crystal, space group, system, theory, maximum first-shell bond length around indium [angstrom], relative change in the (010) interplanar spacing [%]
In3GaAs2Sb2, Cm, +2.4% biaxial strain in the (010) plane, r²SCAN, 2.896, -1.379